First-principles data

1. LiSnP (R3̄m): r2SCAN+rVV10 shear modulus μ 35 GPa, elastic modulus 84 GPa
2. LiY₂Ti₂O₅S₂ (Immm): r2SCAN shear modulus μ 73 GPa, elastic modulus 185 GPa
3. Ga₄V₂O₉ (C2/c): r2SCAN+U shear modulus μ 93 GPa, elastic modulus 246 GPa
4. 1T-HfS₂: r2SCAN+D4 shear modulus μ 24 GPa, elastic modulus 59 GPa
5. Pd₂Se (Pnma): r2SCAN+rVV10 shear modulus μ 20 GPa, elastic modulus 58 GPa
6. Sr2VO(PO4)2 (Cc): r2SCAN+U shear modulus μ 57 GPa, elastic modulus 144 GPa
7. Hf2CuSi4 (Cmcm): r2SCAN shear modulus μ 101 GPa, elastic modulus 244 GPa
8. Gd₂W₄O₁₅ (P2₁/c): r2SCAN+U+rVV10 shear modulus μ 29 GPa, elastic modulus 72 GPa
9. TiSnS₂ (R3̄m): r2SCAN shear modulus μ 26 GPa, elastic modulus 68 GPa
10. Tm₃Pt (Pnma): r2SCAN shear modulus μ 12 GPa, elastic modulus 34 GPa
11. Er₂Rh₁₂Ge₇ (P6̄): r2SCAN shear modulus μ 72 GPa, elastic modulus 190 GPa
12. La₅AuIn₂ (Pbam): r2SCAN shear modulus μ 15 GPa, elastic modulus 41 GPa
13. Y₂Te₃ (Fddd): r2SCAN shear modulus μ 22 GPa, elastic modulus 54 GPa
14. Cd2SiO4 (Imma): r2SCAN shear modulus μ 52 GPa, elastic modulus 142 GPa
15. Ce₂In₃Ge₃ (Pmmm): r2SCAN shear modulus μ 35 GPa, elastic modulus 90 GPa
16. CuNbO₃ (R3c): r2SCAN+U shear modulus μ 42 GPa, elastic modulus 115 GPa
17. K₂W₂O₇ (P2₁/c): r2SCAN shear modulus μ 32 GPa, elastic modulus 82 GPa
18. La₂MgFeO₆ (C2/m): r2SCAN shear modulus μ 71 GPa, elastic modulus 185 GPa
19. Y₃Ge₄ (Cmcm): r2SCAN shear modulus μ 54 GPa, elastic modulus 133 GPa
20. La₅ZnTe₄ (I4/m): r2SCAN+rVV10 shear modulus μ 28 GPa, elastic modulus 73 GPa
21. Cu2ZnGeTeS3 (P1): r2SCAN shear modulus μ 34 GPa, elastic modulus 88 GPa
22. Rh2Se3 (Pbcn): r2SCAN+rVV10 shear modulus μ 69 GPa, elastic modulus 177 GPa
23. Cu2SiTe3 (Cmc21): r2SCAN+rVV10 shear modulus μ 29 GPa, elastic modulus 74 GPa
24. Cu₂GeTe₃ (Imm2): r2SCAN+rVV10 shear modulus μ 25 GPa, elastic modulus 66 GPa